Simulation summary

At the r²SCAN+U level, Mg6CrO8 (Fm-3m) shows a nearest neighbours (Cr–O) of 1.92 Å and a nearest neighbours (Mg–O) of 2.09 Å. At the r2SCAN level, Rb2NaHfOF5 (I4mm) shows a nearest neighbours (Hf–O) of 1.86 Å, a nearest neighbours (Hf–F) of 2.05 Å, a nearest neighbours (Na–F) of 2.28 Å and a nearest neighbours (Rb–F) of 3.01 Å. According to r2SCAN, Hf2Nb4Al3C3 (C2/c) has a nearest neighbours (Nb–C) of 2.17 Å, a nearest neighbours (Hf–C) of 2.27 Å and a nearest neighbours (Nb–Al) of 2.87 Å. At the r2SCAN level, Sr3Pt2O6 (C2/c) shows a nearest neighbours (Pt–O) of 2.03 Å and a nearest neighbours (Sr–O) of 2.45 Å. According to r2SCAN, BaGa3Al4 (P4/mmm) has a nearest neighbours (Ga–Ga) of 2.61 Å, a nearest neighbours (Ga–Al) of 2.65 Å and a nearest neighbours (Ba–Ga) of 3.49 Å. According to r2SCAN, BaPdGe2Si (I4mm) has a nearest neighbours (Pd–Si) of 2.51 Å, a nearest neighbours (Pd–Ge) of 2.56 Å and a nearest neighbours (Ba–Si) of 3.39 Å. At the r2SCAN level, MgPd5 (Cmmm) shows a nearest neighbours (Mg–Pd) of 2.76 Å and a nearest neighbours (Pd–Pd) of 2.76 Å. At the r2SCAN level, Cu6Au5Ga (Cmmm) shows a nearest neighbours (Cu–Au) of 2.64 Å and a nearest neighbours (Cu–Ga) of 2.65 Å.